Simulation summary

We ran DSH on a neutral interstitial Cu atom (Cu_i) in K2CoV2O7 in P-42_1m, No. 113 (24-atom cell) and found that its theoretical gap between filled and empty levels is 3.498 eV, its net spin moment of the cell is 7 μB and its largest spin moment on one atom is 2.705 μB.
When a Pd dopant on a Cu site (Pd_Cu) in NbWMoCu in F-43m, No. 216 (1 in 8) is calculated with r²SCAN, the theoretical gap between filled and empty levels is 0.000 eV.
We ran PBEsol on a Si dopant on an Al site (Si_Al) (site 3 of 3) in ordered Ga0.5Al0.5As in P3m1, No. 156 (1 in 9) and found that its theoretical gap between filled and empty levels is 0.000 eV.
When Ag3SbS2Se2 in C2, No. 5 is calculated with HSE06, the theoretical gap between filled and empty levels is 0.884 eV.